DFT results

A sheet of stannous sulfide was studied in GGA-PBEsol (remark: doubtful), where its electron affinity χ equals 3.19 eV.
A sheet of plumbous oxide (uniaxial strain of -1.5% in the sheet plane, transverse to the shortest primitive vector) was studied in rSCAN, where its electron affinity χ equals 1.92 eV.
Within HSE, a sheet of BiSbI6 is found to have an electron affinity χ of 3.73 eV.
Within GGA-PBEsol, a sheet of GeBi2Te4 (remark: doubtful) is found to have an electron affinity χ of 4.24 eV.
A sheet of InSe (-0.8% uniaxial strain in its plane, at right angles to a shortest lattice vector) was studied in r²SCAN, where its electron affinity χ equals 4.43 eV.
A sheet of BiSbS3 was studied in GGA-PBEsol, where its electron affinity χ equals 5.22 eV.
Within HSE, a sheet of GeBiInTe4 (+2.4% uniaxial strain along a shortest lattice vector, other dimensions held) (remark: doubtful) is found to have an electron affinity χ of 5.28 eV.
Within rev-vdW-DF2, a sheet of GeSb2Se2Te2 (remark: doubtful) is found to have an electron affinity χ of 5.11 eV.
Within GGA-PBEsol, a sheet of TlGaTe2 (remark: doubtful) is found to have an electron affinity χ of 4.07 eV.
A sheet of ordered WSe1.5Te0.5 (isotropic in-plane strain of -2%) was studied in r²SCAN+rVV10 (remark: doubtful), where its electron affinity χ equals 3.80 eV.
Within GGA-PBE, a sheet of tungsten(IV) selenide is found to have an electron affinity χ of 3.55 eV.
Within GGA-PBEsol, a sheet of ZrSnS4 is found to have an electron affinity χ of 6.44 eV.
A sheet of GST-124 (isotropic in-plane strain of +0.75%) was studied in GGA-PBEsol (remark: doubtful), where its electron affinity χ equals 4.32 eV.
Within GGA-PBE, a sheet of Sn3S4Se2 (remark: doubtful) is found to have an electron affinity χ of 5.02 eV.
A sheet of ordered InTe0.5Se0.25S0.25 was studied in HSE06@PBE (remark: doubtful), where its electron affinity χ equals 4.12 eV.
A sheet of BiSb5Te9 was studied in PBE0@PBE, where its electron affinity χ equals 4.01 eV.